1. triclinic InTaOBr4 [P1, #1], neutral H_i center, 28-atom supercell: r2SCAN+rVV10 largest displacement magnitude among host-lattice atoms 0.390 Å
2. monoclinic Ga6AlP3As4 [Cm, #8], neutral Al_i center, 42-atom supercell: r²SCAN (remark: doubtful: a label or description may not fit the structure that was computed) largest displacement magnitude among host-lattice atoms 2.503 Å
3. tetragonal SrCrF4 [I4/mcm, #140], neutral V_F center, 24-atom supercell: HSE largest displacement magnitude among host-lattice atoms 0.104 Å
4. cubic LiSr4Fe3O12 [Im-3m, #229], neutral V_O center (next to 1 Fe), 40-atom supercell: r²SCAN largest displacement magnitude among host-lattice atoms 0.188 Å
5. monoclinic RbK3Ag2Sb2 [Pm, #6], neutral Sb_Ag center, 32-atom supercell: r²SCAN largest displacement magnitude among host-lattice atoms 0.414 Å
6. orthorhombic CdZnGeO4 [I2_12_12_1, #24], neutral Ge_i center, 28-atom supercell: r²SCAN largest displacement magnitude among host-lattice atoms 1.525 Å
7. Cs4TlBi3 [Pmm2], neutral F interstitial, 32-atom cell: r²SCAN largest displacement magnitude among host-lattice atoms 0.450 Å
8. monoclinic In3Ga2Al3P8 [Pm, #6], neutral O_i center, 32-atom supercell: r²SCAN largest displacement magnitude among host-lattice atoms 0.390 Å
9. tetragonal Sr2Zn3Al4Si [P-4m2, #115], neutral Al_i center, 30-atom supercell: r²SCAN largest displacement magnitude among host-lattice atoms 0.521 Å
10. orthorhombic CaInCl3 [Cmcm, #63], neutral H_i center, 30-atom supercell: r2SCAN+rVV10 largest displacement magnitude among host-lattice atoms 0.603 Å
11. orthorhombic BaSrFeO4 [Cmcm, #63], neutral F_i center, 28-atom supercell: r²SCAN largest displacement magnitude among host-lattice atoms 2.480 Å
12. cubic rhodium metal (Rh) [Fm-3m, #225], neutral N_i center, 27-atom supercell: r²SCAN largest displacement magnitude among host-lattice atoms 0.101 Å
13. rhombohedral Au6Zn8Sn [R-3, #148], neutral N_i center, 30-atom supercell: GGA-PBEsol largest displacement magnitude among host-lattice atoms 2.118 Å
14. BaAg2SiSTe3 [P1], neutral S-on-Si antisite, 32-atom cell: GGA-PBEsol largest displacement magnitude among host-lattice atoms 0.349 Å
15. HgIn2S4 [I41/amd], neutral S interstitial, 28-atom cell: r²SCAN largest displacement magnitude among host-lattice atoms 1.192 Å
16. Ti3Ni4Ge2Si2 [C2/m], neutral H interstitial, 33-atom cell: r²SCAN largest displacement magnitude among host-lattice atoms 0.144 Å
17. tetragonal Sr2MgAg3Al4 [P-4m2, #115], neutral Ag_i center, 30-atom supercell: GGA-PBEsol largest displacement magnitude among host-lattice atoms 2.124 Å
18. Pd3Tl2Se2 [R-3m], neutral Pd vacancy, 28-atom cell: r²SCAN largest displacement magnitude among host-lattice atoms 0.257 Å
19. cubic ytterbium monophosphide (YbP) [Fm-3m, #225], neutral H_i center, 32-atom supercell: r²SCAN largest displacement magnitude among host-lattice atoms 0.063 Å
20. rhombohedral Ba6Os2N6O [R-3, #148], neutral O_i center, 30-atom supercell: r²SCAN largest displacement magnitude among host-lattice atoms 0.148 Å
21. In2NAs [P1], neutral In vacancy (site 6 of 6), 24-atom cell: r²SCAN largest displacement magnitude among host-lattice atoms 0.455 Å
22. orthorhombic Sc2NiAl [Pmm2, #25], neutral V_Sc center (14-fold site), 32-atom supercell: r²SCAN largest displacement magnitude among host-lattice atoms 0.556 Å
23. tetragonal HfAg3 [P4/nmm, #129], neutral H_i center, 32-atom supercell: r²SCAN largest displacement magnitude among host-lattice atoms 0.227 Å
24. tetragonal Zr4MoIn3 [P4/mmm, #123], neutral Mo_i center, 32-atom supercell: r²SCAN largest displacement magnitude among host-lattice atoms 0.510 Å